{"formula": "zinc-blende GaP", "sg": "F-43m", "xc": "PBEsol", "low-frequency dielectric constant": 12.7, "lab value": "static permittivity = 11.1 (cubic)"}